DFT results

B2 RuV (space group Pm-3m, no. 221) by HISS → density of states within about 0.4 eV of the Fermi energy 1.065 states/eV per atom